Computed values

crystal & space group & system & measured & theory & calculated electronic band gap [eV] \\
\hline
W2CoAg & Pmm2 & at 8 GPa & - & revTPSS & 0.00 \\
spinel ZnGa2O4 & Fd-3m & +1.5% biaxial strain in the (001) plane, other dimensions held & - & rSCAN & 2.95 \\
SbInO3 & No. 62 & sheared by +3.6% between the [010] and [001] axes & - & evGW0@r²SCAN & 3.09 \\
Sn2H2Cl4 & P21/c & - & - & rVV10 & 2.79 \\
Al3CoPt2Hf3 & No. 189 & - & - & hybrid DFT (HSE06) & 0.00 \\
EuNiCu2 & R3m & - & - & hybrid DFT (HSE06) & 0.00 \\
Na3SeH & No. 221 & - & - & DFT (r2SCAN) & 3.61 \\
LuAl3La2O9 & No. 156 & - & - & HSEsol & 3.89 \\
NaHg2GaS4 & P1 & - & - & evGW0@r²SCAN & 1.66 \\
W2SSeTe2 & No. 156 & - & - & GW (G0W0@r²SCAN) & 0.85 \\
TaCuSi & P63/mmc & - & - & optB86b-vdW & 0.00 \\
PbZnCe & No. 194 & - & - & HISS & 0.00 \\
Cd3PtGa3Ge2 & P-62m & - & - & hybrid DFT (HSE06) & 0.00 \\
Sn5AuIr4 & No. 123 & - & - & DFT-PBEsol & 0.00 \\
GeSc4Se7 & No. 164 & +2.25% strain applied along the [11-20] axis & - & vdW-DF-C09 & 1.07 \\
Ru3PtNi2 & Pmma & on the lattice of Fe3PtNi2 & - & hybrid DFT (HSE06) & 0.00 \\
Cd3Hg2Se4Te & No. 44 & - & - & SCAN & 0.00 \\
rock-salt MgSe & - & under 2 GPa pressure & MgSe (zincblende, F-43m) at ambient pressure: band gap 4.0 eV & hybrid DFT (HSE06) & 2.71 \\
WO3 & No. 167 & - & WO3 (γ, monoclinic I): band gap 2.6 eV (298 K) & evGW0@r²SCAN & 1.76 \\
PtZrS3Se & No. 6 & - & - & HLE16 & 0.86 \\
TiNb2Ru4Al & R-3m & R-3m order with 50% unlike pairs & - & hybrid DFT (HSE06) & 0.00 \\
W4Zn3MgSe16 & No. 5 & - & - & hybrid DFT (HSE06) & 0.32 \\
Cs2RbTl3I6 & C2/m & -1.2% biaxial strain in the (001) plane & - & PBE0 & 4.58 \\
GaAl2InP3Sb & No. 46 & - & - & PBE0 & 1.95 \\
Al2MgGeO6 & No. 146 & - & - & DFT-PBEsol & 4.36 \\
Ni6TiAs & No. 123 & - & - & hybrid DFT (HSE06) & 0.00 \\
C10H9N3 & No. 2 & under 1 GPa pressure & - & r²SCAN+D3(BJ) & 2.70 \\
BaSeP2O8 & C2/m & -4.5% biaxial strain in the (001) plane, other dimensions held & - & DD-r²SCANH & 5.25 \\
Zn4O3Te & No. 121 & - & - & hybrid DFT (HSE06) & 1.25 \\
Pb2Sn4S3Te3 & No. 6 & - & - & HLE17 & 0.52 \\
Ga2SiO5 & Cmcm & - & - & hybrid DFT (HSE06) & 5.08 \\
monoclinic CaGe2O5 & - & under biaxial strain of +2.4% in the (100) plane & - & r²SCAN0 & 5.20 \\